F6 N1 O2 P1 in C2/m, no. 12 by rVV10 → lattice constant b 5.615 Å, lattice constant c 4.876 Å, volumetric mass density 2.669 g cm⁻³, ⟨d_NN⟩ 1.491 Å, ∠(a, c) of the conventional cell 91.08 °